N/Mo(211) with 12.4 N atoms nm⁻² adsorbed on the originally clean surface, 0.97 nm² cell; r²SCAN+rVV10 (remark: a rebuilt layer, which a real surface needn't reach; from a provisional projection; r2SCAN+rVV10's magnetism here may be an artefact); average back-bond ICOHP to Mo before surface modification (bonds that stay intact, surface Mo that receives 3 added N) -2.36 eV; mean ICOHP per intact Mo–Mo back bond in the modified surface, surface Mo carrying 3 added N -1.15 eV